First-principles data

At the r²SCAN+U level, BaCo3O4 [P2/m] shows a volumetric mass density of 6.37 g cm⁻³ and an E_hull (compound itself excluded from the hull) of 111 meV/atom.
At the r²SCAN+rVV10 level, RbTl4Cl5 [R-3m] shows a volumetric mass density of 6.48 g cm⁻³, an E_hull (compound itself excluded from the hull) of 1 meV/atom and a cohesive energy of 3.11 eV/atom.
At the r²SCAN level, Cs2CaO2 [Ibam] shows a volumetric mass density of 4.55 g cm⁻³, an E_hull (compound itself excluded from the hull) of 97 meV/atom and a cohesive energy of 3.69 eV/atom.
According to GGA-PBEsol, Rh2Pt [Fddd] has a volumetric mass density of 15.84 g cm⁻³ and a total density of states (TDOS) at E_F of 1.56 per eV per atom.
According to r²SCAN, LaZrSn [I4/mmm] has a volumetric mass density of 6.57 g cm⁻³, an E_hull (compound itself excluded from the hull) of 12 meV/atom, a cohesive energy of 4.97 eV/atom and a total density of states (TDOS) at E_F of 0.46 per eV per atom.
At the r²SCAN+D4 level, P4N3Cl11 [R3] shows a volumetric mass density of 1.98 g cm⁻³.
According to r²SCAN, Y12Ni6Pb [Im-3] has a volumetric mass density of 5.82 g cm⁻³, an E_hull (compound itself excluded from the hull) of -17 meV/atom, a cohesive energy of 4.59 eV/atom and a total density of states (TDOS) at E_F of 0.85 per eV per atom.
At the r²SCAN level, Li4Sc2MgB2 [P-6m2] shows a volumetric mass density of 1.66 g cm⁻³, an E_hull (compound itself excluded from the hull) of 49 meV/atom, a cohesive energy of 3.43 eV/atom and a total density of states (TDOS) at E_F of 0.59 per eV per atom.